Simulation summary

ωB97M-V/SMD//B3LYP-D4 with no outer waters gives the [MoO3(C3H2O4)(H2O)]²⁻ anion in water (distorted octahedral, singlet, ligand bound by 2 carboxyl O; ligand, in any protonation state: malonate) a HOMO energy of -9.710 eV, a LUMO energy (may be a diffuse state) of 0.841 eV, a continuum solvation energy of -822.9 kJ/mol and a dipole moment (about the center of mass) of 3.57 D.
ωB97M-V/SMD//B3LYP-D4 with no outer waters predicts that [Ca(C5H7O2)(H2O)5]+ (solvent: water) (pentagonal bipyramidal, singlet, ligand bound by 2 carbonyl O; ligand, in any protonation state: acetylacetonate) has a HOMO energy of -8.498 eV, a LUMO energy (may be a diffuse state) of 0.423 eV, a continuum solvation energy of -291.4 kJ/mol and a dipole moment (about the center of mass) of 11.08 D.
ωB97M-V/SMD//B3LYP-D4 with no outer waters predicts that [Cr(HO2)2(OH)(H2O)3](aq) (octahedral, quartet, ligand bound by 2 O, protonated at O ×2; ligand, in any protonation state: peroxide) has a HOMO energy of -8.909 eV, a LUMO energy (may be a diffuse state) of 0.597 eV, a continuum solvation energy of -228.3 kJ/mol and a dipole moment of 17.22 D.
ωB97M-V/SMD//B3LYP-D4 with no outer waters predicts that [Cu(HO2)(H2O)4]+ (solvent: water) (square pyramidal, doublet, ligand bound by 1 O, protonated at O; ligand, in any protonation state: peroxide) has a HOMO energy of -9.658 eV, a LUMO energy (may be a diffuse state) of -0.655 eV, a continuum solvation energy of -367.0 kJ/mol and a dipole moment (about the center of mass) of 11.50 D.
ωB97M-V/SMD//B3LYP-D4 with no outer waters gives [FeF(H2O)5]²⁺(aq) (octahedral, S = 5/2) a HOMO energy of -12.325 eV, a LUMO energy (may be a diffuse state) of -2.041 eV, a continuum solvation energy of -994.3 kJ/mol and a dipole moment (about the center of mass) of 11.41 D.
ωB97M-V/SMD//B3LYP-D4 with no outer waters gives aqueous [Fe(C2H5N4)(OH)(H2O)4]³⁺ (octahedral, sextet, ligand bound by 1 ring N, protonated at ring N ×2; ligand, in any protonation state: 3-amino-1,2,4-triazole) a HOMO energy of -10.065 eV, a LUMO energy (may be a diffuse state) of -1.802 eV, a continuum solvation energy of -1712.9 kJ/mol and a dipole moment (about the center of mass) of 7.08 D.
ωB97M-V/SMD//B3LYP-D4 with no outer waters predicts that [Ta(H2PO4)2(OH)3(H2O)](aq) (octahedral, singlet, ligand bound by 2 phosphoryl O, protonated at phosphoryl O ×4; ligand, in any protonation state: phosphate) has a HOMO energy of -10.957 eV, a LUMO energy (may be a diffuse state) of 0.580 eV, a continuum solvation energy of -178.3 kJ/mol and a dipole moment of 11.73 D.
ωB97M-V/SMD//B3LYP-D4 with no outer waters predicts that [Cu(NH2OH)(OH)](aq) (linear, singlet, ligand bound by 1 amine N, protonated at O on N; ligand, in any protonation state: hydroxylamine) has a HOMO energy of -9.018 eV, a LUMO energy (may be a diffuse state) of 0.779 eV, a continuum solvation energy of -95.9 kJ/mol and a dipole moment of 7.48 D.
ωB97M-V/SMD//B3LYP-D4 with no outer waters gives [TaF2(OH)3(H2O)](aq) (S = 0 state in a distorted octahedral environment) a HOMO energy of -11.391 eV, a LUMO energy (may be a diffuse state) of 0.693 eV, a continuum solvation energy of -128.2 kJ/mol and a dipole moment of 11.31 D.
ωB97M-V/SMD//B3LYP-D4 with no outer waters predicts that aqueous [Mn(H3SiO4)(H2O)5]⁺ (octahedral, sextet, ligand bound by 1 O, protonated at O ×3; ligand, in any protonation state: silicate) has a HOMO energy of -9.048 eV, a LUMO energy (may be a diffuse state) of 0.375 eV, a continuum solvation energy of -357.7 kJ/mol and a dipole moment (about the center of mass) of 13.00 D.
ωB97M-V/SMD//B3LYP-D4 with no outer waters predicts that [Cu(NH3)3(H2O)2]²⁺(aq) (square pyramidal, doublet) has a HOMO energy of -10.279 eV, a LUMO energy (may be a diffuse state) of -0.582 eV, a continuum solvation energy of -874.3 kJ/mol and a dipole moment (about the center of mass) of 1.14 D.
ωB97M-V/SMD//B3LYP-D4 with no outer waters gives [Fe(CH4N2S)(H2O)5]³⁺ dissolved in water (octahedral, sextet, ligand bound by 1 S; ligand, in any protonation state: thiourea) a HOMO energy of -10.235 eV, a LUMO energy (may be a diffuse state) of -2.581 eV, a continuum solvation energy of -1766.7 kJ/mol and a dipole moment (about the center of mass) of 11.15 D.